First-principles data

At the vdW-DF-C09 level, SrMg4Ag2(001) [P4_2/mnm, No. 136] (film thickness 9.1 Å) (remark: doubtful: it includes the strain energy of another functional's geometry) shows a surface energy σ of 1.05 J/m². At the r²SCAN+SOC level, the (100) surface of SrY4Se5 [C2/m] (11.8 Å film) (remark: doubtful: it includes the strain energy of another functional's geometry) shows a surface energy σ of 0.95 J/m².